Calculated properties

Calculations on yttrium on the aluminum site adjacent to yttrium on the aluminum site in α-Al₂O₃ (R-3c) (q = +2, S = 1, approximate C1 symmetry) with DD-PBE0 on HSE06 geometries yield a spin population summed over all Al atoms of -0.04 electrons, a spin population summed over all O atoms of 2.03 electrons and a spin population summed over all Y atoms of 0.01 electrons.
With PBEsol on HSE06 geometries, we obtain for oxygen on the nitrogen site adjacent to calcium on the aluminum site in AlN (spin-1/2 center with charge +1 and roughly C1 symmetry) a spin population summed over all Al atoms of 0.02 electrons, a spin population summed over all Ca atoms of 0.05 electrons, a spin population summed over all N atoms of 0.94 electrons and a spin population summed over all O atoms of 0.00 electrons.